{"formula": "hydroxylated wurtzite ZnO(0001), with 5.6 bridging OH per nm²", "case": "surface O atom (bonded to H and Zn, and to Cl of the adsorbate; donating an H bond to O; 0.5 Å above the adsorbate-free surface's top heavy atom) beside intact adsorbed ClF3, coverage 0.92 per nm²", "xc": "r2SCAN ΔSCF on r2SCAN+rVV10 geometries", "remark": "its lab check passed, but had no case like this; the slab has an unscreened polarization field; partly dissociated, with a bond stretched by over 18%; at best metastable, as a reacted form is lower; a bond of the surface opens", "relaxation contribution to the O 1s chemical shift with respect to the substrate peak [eV]": 0.46}
{"formula": "amorphous In-Zn mixed oxide with a molar In-to-Zn ratio of 5:1", "case": "O atom (of a hydroxyl; neighbours In at 2.22 Å (which has 5 O), In at 2.26 Å (5 O), In at 2.27 Å (6 O); H at 1.002 Å; 1.0 Å from the defect) at interstitial H (charge +1; as a hydroxyl; nearest metals In at 2.5 Å, In at 2.6 Å, In at 2.7 Å, In at 2.8 Å and Zn at 2.9 Å)", "xc": "LAK with a full core hole on r2SCAN geometries", "remark": "such values missed their lab check; a learned potential made the glass", "O K-edge NEXAFS onset shift referenced to the same atom without the defect [eV]": 1.66, "ΔE_centroid (O K-edge XAS, relative to the same atom without the defect) [eV]": 1.37}
{"formula": "non-crystalline In–Ga–Zn oxide with [In]:[Ga]:[Zn] = 5:1:6", "case": "O atom (bonded to 2 In and 2 Zn; 2.74 Å from the defect) at an O vacancy with one H 2.5 Å away (charge -1; as H on metal; the missing O was bonded to 3 In; the metals nearest to the vacant site are In at 1.9 Å, In at 2.2 Å, In at 2.4 Å, In at 2.5 Å and Ga at 3.6 Å)", "xc": "LAK on r2SCAN geometries", "remark": "such values missed their lab check; a learned potential made the glass; it may ionize in a larger cell; metals trap two of the electrons, and in HSE06 such forms are almost never as stable as charge +1; includes a lasting rearrangement of the glass", "C_Q(¹⁷O) [MHz]": 1.06}
{"formula": "baddeleyite (ZrO2)", "case": "Nb-F pair (Nb_Zr–F_i), charge -2, spin 1, about C1 symmetry, nucleus: O with 2 Zr at 2.01 to 2.03 Å and 1 Nb at 2.10 Å, 2.1 Å from the atom with the most spin", "xc": "HSE", "¹⁷O HFC principal value Aii (lowest in magnitude) [MHz]": 1.33, "¹⁷O principal hyperfine coupling constant (middle by magnitude) [MHz]": 3.11, "principal component of A(¹⁷O) with the largest absolute value [MHz]": 5.89, "core-polarisation term of the isotropic ¹⁷O HFCC [MHz]": 0.69}
{"formula": "GaN", "case": "Ge-vacancy pair (Ge_Ga–Va_N), charge +1, spin 1/2, about C3v symmetry, nucleus: Ga with 4 N at 1.94 to 1.95 Å, 5.2 Å from the atom with the most spin", "xc": "r2SCAN on HSE06 geometries", "CQ(⁶⁹Ga) [MHz]": -0.93, "∫(ρ↑ − ρ↓) dV over the atom's Voronoi cell [electrons]": 0.003}
{"formula": "NbB2", "sg": "P6/mmm", "case": "F trapped at a vacancy of B", "xc": "r²SCAN", "remark": "not checked against measurements; the real crystal is probably full of vacancies, unlike this ideal one", "log10 of the vacancy-to-host-atom ratio at which half of the fluorine is trapped at 100 °C": -31.0, "log10 of the vacancy-to-host-atom ratio at which half of the fluorine is trapped at 400 °C": -17.6, "log10 of the vacancy-to-host-atom ratio at which half of the fluorine is trapped at 800 °C": -11.4}
{"formula": "initially bare TiN(100), after 11.2 exchanges per nm² of N for 2 O", "case": "one impact of a neutral 25 eV Ar atom, incident along the normal, on a line that passes 1.72 Å from O 0.4 Å above the top and 1.61 Å from O 0.2 Å above the top, slab at 0 K, at the moment of the greatest force on the projectile", "xc": "RPBE on r2SCAN geometries", "remark": "not checked against measurements; one trajectory, not a mean", "potential energy referenced to the undisturbed surface and a distant projectile [eV]": 14.07}
{"formula": "a Ga dangling bond (backed by three N) with added O near the interface of SiO2 on the polar faces of GaN", "case": "0.7 Å into the GaN from interface 1, the Ga face, (0001), of GaN against SiO2", "xc": "HSE", "remark": "one site in one model; the passivant also bonds to other atoms", "net spin moment of the cell at charge +1 [Bohr magnetons]": 0.00, "distance from the O atom to its nearest bonded neighbour, O, charge state +1 [Å]": 1.454, "IAO atomic charge of O for the defect in charge state +1 [e]": -0.38}
{"formula": "reaction NH3* + F* → NH2* + HF* on Mo(321) precovered with 10.8 F per nm²", "case": "A = 1.11 nm²", "xc": "harmonic transition-state theory on rev-vdW-DF2", "remark": "this method missed its lab check on clean surfaces' barriers", "log10 kb (s⁻¹ per site, unit coverages) at 300 °C": 8.5}
{"formula": "non-crystalline In–Ga–Zn oxide with [In]:[Ga]:[Zn] = 10:1:1", "case": "In atom (bonded to 5 O at 2.07 to 2.18 Å), quenched structure 6, no defects", "xc": "LAK on r2SCAN geometries", "remark": "such values missed their lab check, which had only other elements; a learned potential made the glass", "C_Q (e²qQ/h) of ¹¹⁵In [MHz]": -128}
{"formula": "(101) face of alpha-cristobalite SiO2 carrying 4.9 hydroxyls per square nanometre as single silanols", "case": "C atom (in a molecule with no bond to the surface; bonded to 2 H, O and C; one of 3 alike) of intact adsorbed Sb(OEt)3, adsorbate coverage of 0.61 per nm²", "xc": "PBEsol ΔSCF on r2SCAN+rVV10 geometries", "remark": "not checked against measurements; less sure, as electrons probably drifted into a level that the hole pulls down", "core-level C 1s binding-energy shift (relative to C bonded to 2 H, O and C in gaseous Sb(OEt)3) [eV]": 0.16}
{"formula": "reaction 3 MoH2Cp2(g) + SiCl4(g) + 14 H2(g) → Mo3Si(s) + 15 C2H4(g) + 4 HCl(g)", "xc": "r2SCAN+rVV10//rev-vdW-DF2", "remark": "this method missed its lab check, putting depositions too far uphill", "electronic energy of reaction [eV]": 1.50, "Gibbs free energy change at 200 °C for gaseous reactants and products each at 1 bar [eV]": 0.11, "Gibbs free energy change at 300 °C for gaseous reactants and products each at 1 bar [eV]": -0.58, "Gibbs free energy change at 400 °C for gaseous reactants and products each at 1 bar [eV]": -1.22}